Compound, Space group, Case, Method, Result
rubidium lithium oxide RbLiO, Pnma, -, r2SCAN, ε(0) 10.6
Ba3Ru2O9, R-3c, at 300 K, r2SCAN, "single-grain lattice thermal conductivity κl (a axis, 100 nm grain) 1.4 W m-1 K-1; b-axis lattice thermal conductivity of a single 100 nm grain 1.4 W m-1 K-1; intragranular κ_lat along the c axis (grain size 100 nm) 1.5 W m-1 K-1"
calcium ferrite-type CaAl2O4, Pnma, at 600 K, r2SCAN, lattice thermal conductivity (kL) 6.9 W m-1 K-1; phonon thermal conductivity of the isotopically pure crystal 7.0 W m-1 K-1; lattice thermal conductivity κL for 100 nm grains 6.1 W m-1 K-1; phonon thermal diffusivity 1.7 mm²/s; volumetric heat capacity at constant volume 3.98 MJ/(m³ K); mode-heat-capacity-weighted average anharmonic linewidth as a percentage of frequency 2.4
WSb2O6, P-1, n-type carriers, HSE06 with spin–orbit coupling, largest ratio of power factor to scattering time at 300 K 6.5 ×10¹⁰ W/(m K² s); largest ratio of power factor to scattering time at 600 K 12 ×10¹⁰ W/(m K² s); largest ratio of power factor to scattering time at 900 K 17 ×10¹⁰ W/(m K² s)
gadolinium aluminum chromium sulfide Gd3AlCrS7, P1, at 300 K, r2SCAN, "single-grain lattice thermal conductivity κl (a axis, 100 nm grain) 1.1 W m-1 K-1; b-axis lattice thermal conductivity of a single 100 nm grain 0.81 W m-1 K-1; intragranular κ_lat along the c axis (grain size 100 nm) 0.82 W m-1 K-1"
indium gallium iridium oxide InGaIrO6, P-31c, -, r2SCAN, 298 K rms displacement ⟨u_c²⟩^(1/2) of indium atoms 0.063 Å; rms displacement of In perpendicular to c at 298 K 0.065 Å; 298 K rms displacement ⟨u_c²⟩^(1/2) of gallium atoms 0.081 Å; rms displacement of Ga perpendicular to c at 298 K 0.060 Å; 298 K rms displacement ⟨u_c²⟩^(1/2) of iridium atoms 0.060 Å; rms displacement of Ir perpendicular to c at 298 K 0.050 Å
FeIn2SbO7, Imma, -, r²SCAN+U and HSE06, highest infrared-active longitudinal optical mode frequency 864 1/cm
Zr2SnC MAX phase, P63/mmc, -, PBEsol with spin–orbit coupling, ħΩ_p 4.7 eV; Fermi velocity vF (rms) 0.55 ×10⁶ m/s; ħω_ln 21 meV; ħω̄_2 31 meV; λ⟨ω²⟩ 430 meV²; phonon energy at which the cumulative electron-phonon coupling λ(ω) reaches half its total 23 meV